Calculated properties

r2SCAN+rVV10 predicts that a RbYSe2(0001) slab (space group R-3m) has an ionization energy of 1.78 eV.
r2SCAN+rVV10 gives SrGa2Sb2O7 (space group R32) a magnetic moment of 0.00 μB per atom.